1. α-cristobalite SiO2(101) with 4.9 single silanols per nm², reaction O-Mn(EtCp)* + H2O → O-Mn(OH)* + EtCpH (co-reactant's ligand exchange; following O-H* + Mn(EtCp)2 → O-Mn(EtCp)* + EtCpH; the grafted Mn is bonded to one O and one OH of the surface), 1.63 nm² cell: transition-state theory on RPBE//r2SCAN+rVV10 (remark: r2SCAN+rVV10 missed its lab check on barriers) log10 r (r in s⁻¹ per free site), from the gas phase at 1 Torr and 100 °C 0.2, log10 r (r in s⁻¹ per free site), from the gas phase at 1 Torr and 200 °C 0.5, log10 r (r in s⁻¹ per free site), from the gas phase at 1 Torr and 300 °C 0.7, log10 r (r in s⁻¹ per free site), from the gas phase at 1 Torr and 400 °C 0.9, log10 of the rate constant in s⁻¹ from the adsorbed state at 100 °C 8.9
2. Si(100)-(2×1), with one Br on each dimer atom, etch step (*Si)2(*SiBr)SiBr + NH3(g) → (*Si)2(*SiBr)Si(NH2) + HBr(g) (NH3 replacing Br), 1.18 nm² cell: transition-state theory on RPBE//r2SCAN+rVV10 (remark: r2SCAN+rVV10 missed its lab check on barriers; this method's largest rise lies between other states) log₁₀ of the barrier-crossing rate (s⁻¹ per free site) from the gas phase at 25 °C and 1 Torr -6.2, log₁₀ of the barrier-crossing rate (s⁻¹ per free site) from the gas phase at 250 °C and 1 Torr -2.6, log₁₀ of the barrier-crossing rate (s⁻¹ per free site) from the gas phase at 600 °C and 1 Torr -0.5
3. slab of Ge(111) whose top-layer atoms are each capped with one H, etch step (*Ge)Si(OH)3 + HF(g) → *GeH + SiF(OH)3(g) (HF breaking the last Si-Ge back bond), 1.25 nm² surface cell: transition-state theory on RPBE//r2SCAN+rVV10 (remark: r2SCAN+rVV10 missed its lab check on barriers) log₁₀ of the barrier-crossing rate (s⁻¹ per free site) from the gas phase at 25 °C and 1 Torr -20.2, log₁₀ of the barrier-crossing rate (s⁻¹ per free site) from the gas phase at 250 °C and 1 Torr -10.8, log₁₀ of the barrier-crossing rate (s⁻¹ per free site) from the gas phase at 600 °C and 1 Torr -5.7, log10 of the rate constant in s⁻¹ for reaction from the adsorbed state at 25 °C -13.1, log10 of the rate constant in s⁻¹ for reaction from the adsorbed state at 250 °C -2.3
4. Si0.5Ge0.5(100) 2×1 with a single Cl bonded to each dimer atom, etch step (*Ge)(*Si)GeCl2 + Cl(g) → (*Ge)GeCl3 + *Si• (Cl• breaking the Ge-Si back bond, from the Ge side; once the site has reacted with 1 Cl2), at a site where one Ge atom starts bonded to Cl at 2.18, Cl at 2.27, Si at 2.44, Ge at 2.53 Å, 1.22 nm² cell: transition-state theory on HSE06-D3(BJ)//r2SCAN+rVV10 (remark: this method missed its lab check on barriers; includes the strain of a crowded layer; one random arrangement of the alloy; semilocal DFT tends to lower or remove radicals' barriers; the path was followed in a higher electronic state; the saddle may be that of another motion; without the halogen atom's spin-orbit coupling) log10 r (r in s⁻¹ per free site) from the gas phase at 1 Torr, 25 °C 4.2, log10 r (r in s⁻¹ per free site) from the gas phase at 1 Torr, 250 °C 4.2, log10 r (r in s⁻¹ per free site) from the gas phase at 1 Torr, 600 °C 4.3